Simulation summary

1. Te2AsPS (space group C2/m): LDA (remark: doubtful: the cell and its end members may not have kept one structure) energy of mixing from Te2As2S and Te2P2S in the R-3m structure 9.079 meV/atom